[r2SCAN] N_O defect near the interface between amorphous Al2O3 and the amorphous InGa3Zn2O8 beneath it, depth in a-InGa3Zn2O8 = 0.2 Å, relative to interface 1 (remark: one site in one model; the glass itself may hold the carrier; includes a wider rearrangement of the stack; the same calculation in HSE06 missed its lab check): E(+2/0) − E_V, with E_V of amorphous InGa3Zn2O8 = 1.17 eV